compound; symmetry; case; theory; result
Ni4CoSi10; No. 71; In on the Si site (next to 2 Co, 2 Ni and 6 Si), 5% In-doped; PBE; "lattice constant a 3.863 Å; lattice constant b 5.450 Å; lattice constant c 19.33 Å; mean distance from the doped site to its 10 nearest neighbours 2.658 Å; change in volume per atom 2.461 %"
Mn3As2; No. 12; -; MACE-MPA-0 (machine-learned potential); volume 14.5 Å³/atom
Al2SbAs; P-4m2; -; PET-OMat-S (machine-learned potential); volume 26.8 Å³/atom
Hf2PtCu; P4/mmm; -; PBE; formation energy -0.56 eV/atom